When an O atom (neighbours Zn at 1.91 Å (which has 4 O), Zn at 2.04 Å (5 O), Zn at 2.06 Å (4 O), In at 2.14 Å (6 O)) in InGaZnO₄ (amorphous, low density, 5.53 g/cm³) (quenched structure 1, no defects) is calculated with r²SCAN (remark: not checked against measurements; a learned potential made the glass), the initial-state O 1s core-level binding energy shift relative to the O average in the defect-free film is 0.22 eV.